First-principles data

fcc Rh Σ5 (310)[001] symmetric tilt grain boundary with Ni segregant, replacing Rh, 1.09 solute atoms per nm² by LDA (remark: the functionals differ on the solute's moment) -> magnetic moment at the Ni solute site 0.00 μB